monoclinic W2NbTaSe3S5 [#6] was studied in rev-vdW-DF2, where its calculated band gap equals 0.0 eV.